First-principles data

Cl atom transfer from adsorbed CH3Cl to the Al-terminated NiAl(100) surface, leaving CH3* by rev-vdW-DF2 → C-Cl bond length in the transition state (breaking bond) 2.32 angstrom, ν_imag of the transition state (magnitude, slab frozen) 280 1/cm, q_ads(TS), net Bader charge -0.59 e, ZPVE correction to the forward barrier height -0.10 eV